Computed values

Compound  Space group  Method  Width of the hyperbolic region [eV]  ⟨ε_2^inter⟩ (800–2500 nm)
SrPtGe2Si  I4mm  r2SCAN  0.00  31
Ba-Pd-Ag-Sn compound Ba₂PdAg₃Sn₄  P4̄m2, tetragonal  r2SCAN  0.00  28
Zr-Ni-Ru compound Zr₃Ni₂Ru  P4/mmm, tetragonal  r2SCAN  0.00  38
Zr-Co-Ni compound Zr₆CoNi  I4/mmm, tetragonal  r2SCAN  0.00  57
Sc-Zr-Pd compound Sc₅ZrPd₆  Immm, orthorhombic  r2SCAN  0.00  13
Rh₃In₂Sb (rhodium indium antimonide)  Cmcm, orthorhombic  r2SCAN  0.00  35
Ho2Ni2Pb  Cmmm  r2SCAN  0.00  30
Sr-Hf-Pt-Ga compound Sr₂HfPt₄Ga₃  P4̄m2, tetragonal  r2SCAN  0.00  37
Y-Mg-Au-Zn compound YMg₂Au₄Zn  R3̄m, rhombohedral  r2SCAN  0.00  42
Nb-Ni-Ir compound Nb₂NiIr  P4/mmm, tetragonal  r2SCAN  0.00  38
Li₅Zr₃S₈ (lithium zirconium sulfide)  R3̄m, rhombohedral  r2SCAN  0.22  0.40
Nb6RhPd  I4/mmm  r2SCAN  0.00  64
Sr2CuAg  Amm2  r2SCAN  0.00  26
Ca2Mg3Au2  C2/m  r2SCAN  0.00  45
Y₂Rh₅ZnGe₂ (yttrium rhodium zinc germanide)  P4/mbm, tetragonal  r2SCAN  0.00  41
Ta-Ag-Au compound TaAgAu₂  R3m, rhombohedral  r2SCAN  0.00  44
Ba-Ag-Ga compound BaAg₃Ga₂  C2/m, monoclinic  r2SCAN  0.00  44
CNSnTi₃  P3̄m1, trigonal  r2SCAN  0.00  43
Eu-Ga compound Eu₃Ga₂  C2/c, monoclinic  r2SCAN  0.00  33
MgRhGe (magnesium rhodium germanide)  Pnma, orthorhombic  r2SCAN  0.00  26
Cu12AuGa3  P4/mmm  r2SCAN  0.00  32
Zn-In compound ZnIn₅  C2/m, monoclinic  r2SCAN  0.00  46
Ba-Pd-Zn compound BaPdZn₂  R3m, rhombohedral  r2SCAN  0.00  27
NS₅Sc₆  C2/m, monoclinic  r2SCAN  0.00  23
Mg-Ag-Zn compound MgAg₄Zn₂  I4/mmm, tetragonal  r2SCAN  0.00  36
Y₆Sn₂BiTe₃ (yttrium tin bismuth telluride)  C2/m, monoclinic  r2SCAN+rVV10  0.00  6.7
Sr₂Rh₄SnGe₃ (strontium rhodium tin germanide)  P4̄m2, tetragonal  r2SCAN  0.00  41
Ca-Cu-In compound Ca₄CuIn₃  P4/mmm, tetragonal  r2SCAN  0.00  19
BaCaPd2  Amm2  r2SCAN  0.00  29
La-Rh-Al compound La₃RhAl  C2/m, monoclinic  r2SCAN  0.00  41
La-Ni-Ir-Au compound La₈NiIr₃Au₄  R3̄m, rhombohedral  r2SCAN  0.00  27
Sc-Ir-Cu compound Sc₄Ir₂Cu₃  P3̄m1, trigonal  r2SCAN  0.00  45